Within DFT-r2SCAN, a Ga atom (with a share of the trapped electrons; neighbours O at 1.88, 1.90 and 2.03 Å; nearest metal Zn at 2.47 Å; 1.57 Å from the defect) at an O vacancy holding one H (charge -1; as H on metal; the missing O was bonded to 1 Ga and 3 Zn; nearest metals Ga at 1.6 Å, Zn at 1.6 Å, Ga at 2.0 Å, Ga at 3.2 Å and Ga at 3.3 Å) in non-crystalline In–Ga–Zn oxide with [In]:[Ga]:[Zn] = 1:3:2 (remark: not checked against measurements; a learned potential made the glass; it may ionize in a larger cell; metals trap two of the electrons, and in HSE06 such forms are almost never as stable as charge +1; without the cell's charged background, about 0.2 eV higher per unit of positive charge; with the core hole its sign may differ) is found to have an initial-state Ga 1s core-level binding energy shift relative to the Ga average in the defect-free film of -0.34 eV and a change in the atom's initial-state Ga 1s binding energy on introducing the defect of -0.22 eV.
the reaction [VO₂Cl(H₂O)₃] + Cl⁻ + H⁺ ⇌ [VOCl₂(OH)(H₂O)₂] + H₂O in aqueous solution was studied in ωB97M-V/C-PCM//B3LYP-D4 with no outer waters and a literature proton hydration energy (remark: not checked against measurements, and ωB97M-V/SMD's mean absolute error on binding constants is 8.1 log units), where its decimal logarithm of the equilibrium constant K at 25 °C equals -0.1.
A C atom (bonded to 3 H and C) of intact adsorbed Si(nPr)Cl3 on non-crystalline Al₂O₃ carrying 7.2 OH per nm² of surface (coverage 0.90 per nm²) was studied in r2SCAN on r2SCAN+rVV10 geometries (remark: one small patch, and a learned potential made the glass; the surface is metastable, as it has a lower form; at best metastable, as a reacted form is lower; a bond of the surface opens), where its Bader atomic charge q(C) in the electronic ground state equals -0.01 e, its atoms-in-molecules (AIM) charge on C with the core vacancy present and its charge counted equals -1.11 e and its number of electrons gained by the adsorbate on core-hole formation from Bader analysis, which overestimates the charge transfer equals 0.06.
Within DFT-r2SCAN, interstitial H (charge 0; as H on metal; nearest metals Zn at 1.8 Å, Zn at 2.0 Å, In at 2.3 Å, In at 3.0 Å and Zn at 3.1 Å) in a-InZnO (In:Zn = 1:3) (remark: not checked against measurements; a learned potential made the glass; the structure isn't a minimum in HSE06; this form is never the stable one in HSE06) is found to have an rms EPR linewidth ΔB_rms (whole pattern, In, Ga and H hyperfine structure) of 19.0 mT, a standard deviation σ of the entire In, Ga and H hyperfine pattern in ESR after removing the nucleus with the largest contribution of 11.4 mT and a fractional spin participation ratio in a supercell of approximately 150 atoms of 0.046.
H atom transfer from adsorbed SiHCl₂ to the Si-terminated NiSi₂(111) surface, leaving SiCl₂* was studied in r2SCAN+rVV10//rev-vdW-DF2 (remark: the same calculation in rev-vdW-DF2 missed its lab check), where its transition-state energy relative to the adsorbed reactant equals 0.97 eV.
TiO₂ with a rutile-type crystal structure ((100) film clamped to the lattice of WO2, space group C2, the ideal rutile cell's axes, single domain at 0 K and fixed strain) was studied in DFT (LDA) (remark: the same calculation in r2SCAN+rVV10 missed its lab check; one mode may be slightly unstable; undoped rutile TiO2 comes out much too soft), where its large-signal out-of-plane permittivity over ±1 MV/cm equals 84.4, its change in out-of-plane polarization from 0 to 1 MV/cm equals 7.38 μC cm⁻² and its energy density ∫E dP on charging to 1 MV/cm along the surface normal equals 3.80 J/cm³.
A pair of substitutional Si and F atoms on the Cu sublattice of copper (No. 225) (108-site supercell) was studied in PBEsol on rescaled r2SCAN geometries (remark: the same calculation in r2SCAN missed its lab check on indium's pairs in Cu and Ag), where its binding energy of the lowest-energy configuration found (positive = attractive) equals 0.104 eV.
the initially clean wurtzite ZnO(10-10) surface after adsorption of 0.7 HCl molecules per nm² (1.34 nm² cell) was studied in r2SCAN+rVV10, where its q_H from Bader charge analysis, averaged over added H with 1 O in the first coordination shell equals 0.59 e and its ⟨d(H–O)⟩ for added H bonded to 1 O equals 0.966 Å.
Within CCSD(T) with measured sublimation enthalpies and rev-vdW-DF2's formation energy of the solid, the reaction TiCl4(g) + 52/9 [Al(CH3)2Cl]2(g) + 13/2 H2(g) → Al3Ti(s) + 13/9 Al(CH3)3(g) + 52/9 Al(CH3)Cl2(g) + 4/3 AlCl3(g) + 13 CH4(g) is found to have a ΔrH(298 K) of -0.56 eV.
RuO₂* dissociation to RuO* + O* over the Ru/Si-terminated CsCl-type RuSi(110) slab was studied in RPBE//rev-vdW-DF2 (remark: the barrier may be too low, as DFT didn't follow the whole path; the barrier may be far too high, as the path may not begin at the reactant's lowest pose), where its Ea,app (from the gas-phase reactant) equals -2.24 eV.
gaseous Fe(CO)4(CNMe) (name: tetracarbonyl(methyl isocyanide)iron) was studied in binary-encounter-Bethe (BEB) theory on Hartree-Fock orbitals with an ωB97M-V threshold (remark: not checked against measurements; its ionization threshold is unsure; Hartree-Fock's electronic state may differ from DFT's), where its Maxwellian EII rate coefficient at kT_e = 2 eV equals 6.2e-16 m³/s, its Maxwellian EII rate coefficient at kT_e = 3 eV equals 3.4e-15 m³/s, its Maxwellian EII rate coefficient at kT_e = 5 eV equals 1.9e-14 m³/s and its Maxwellian EII rate coefficient at kT_e = 10 eV equals 1e-13 m³/s.
The band of the Ge-O stretch of OH bonded to Ge (one mode per cell) at the reacting site after the step O-H* + Hf(NMe2)4 → O-Hf(NMe2)3* + HNMe2 on germanium (100)-(2×1) surface with one OH group and one hydrogen atom per dimer and the groups lined up on one side of the row (1.3 nm² cell) was studied in rev-vdW-DF2 (remark: not checked against measurements; the product may have lower forms), where its IR band intensity per simulation cell (electric field along the surface normal) equals 11 km/mol.
Within r2SCAN on HSE06 geometries, the carbon interstitial in zincblende SiGe (No. 216) (an ordered alloy, charge +1, spin 1/2, about C2v symmetry, nucleus: Si with 4 Ge at 2.33 to 2.41 Å, 3.49 Å from the atom with the most spin, mean of 2 alike) (remark: sensitive to the k-mesh; rough, as it's sensitive to the k-mesh; the isotropic part lacks core polarization) is found to have an A_iso(²⁹Si) of -37.1 MHz and a ²⁹Si anisotropic HFCC A_aniso (A∥ = A_iso + 2A_aniso) of -4.35 MHz.
Within transition-state theory on optB88-vdW//r2SCAN+rVV10, bis(ethylcyclopentadienyl)ruthenium adsorbed on bare Mo(110) surface (1.12 nm² cell, gas at 10 Pa) (remark: not checked against measurements; the adsorbed molecule has a nearly broken bond) is found to have a log10 θeq of the intact molecule at 250 °C, neglecting reactions of 0.0.
Within transition-state theory on HSE06-D3(BJ)//r2SCAN+rVV10, the reaction O-H* + MoCl5 → O-MoCl4* + HCl at a full inhibitor layer of aniline (bound by aniline + OH* → C6H6N* + H2O; 4.2 per nm²), less one molecule per cell, on non-crystalline HfO₂ with 6.7 surface OH groups per square nanometer (1.19 nm² cell, gas at 10 Pa) (remark: not checked against measurements; one patch of a glass that a learned potential made; with estimated vibrations) is found to have an Arrhenius activation energy of the surface reaction starting from the adsorbed state at 400 °C of 0.74 eV, a log10 of the rate constant from the adsorbed state in s⁻¹ at 400 °C of 8.0 and a log10 γ (γ = reaction probability per collision) at 400 °C of 0.0.
The reaction [CH3O3S]* + Ru(EtCp)2 → EtCp* + [CH3O3S]Ru(EtCp) (Ru(EtCp)2 = bis(ethylcyclopentadienyl)ruthenium) at a full inhibitor layer of methanesulfonic acid (bound by MeSO3H + OH* → CH3SO3* + H2O; 0.7 per nm²) on methylated amorphous SiO2 (a model of SiOCH), with 2.8 Si-CH3 and 1.4 OH per nm² (1.45 nm² cell) was studied in HSE06-D3(BJ)//r2SCAN+rVV10 (remark: not checked against measurements; one patch of a glass that a learned potential made; the slab may have a lower form), where its reaction energy from the separated reactants to the adsorbed products equals 2.11 eV and its energy of the separated products relative to the separated reactants equals 2.55 eV.